crystal & symmetry & system & theory & remark & result \\
\hline
HCO(a) → CH(a) + O(a) on the Si-terminated (111) face of NiSi₂ & - & - & optB88-vdW//rev-vdW-DF2 & the same calculation in rev-vdW-DF2 missed its lab check & forward activation barrier from the adsorbed reactant 1.21 eV \\
TlMo₃Te₃ & P6₃/m & r2SCAN structure & r2SCAN + Boltzmann transport with a constant mean free path & this method missed its lab check; without dispersion, so weakly bound layers or chains may lie too far apart; its Fermi surface is small, so slight doping could change this greatly; a component's sign depends on the scattering that is assumed; so anisotropic that a polycrystal's value can lie far from the mean; numerically unsure, as it hardly conducts in one direction & ordinary RH at 295 K (H ∥ a, low-field limit, negative if electron-like) -0.568 ×10⁻¹⁰ m³/C; low-field ordinary Hall coefficient RH at 295 K for B ∥ c -1390 ×10⁻¹⁰ m³/C; ordinary RH at 295 K (low-field limit, directional average, negative if electron-like) -465 ×10⁻¹⁰ m³/C \\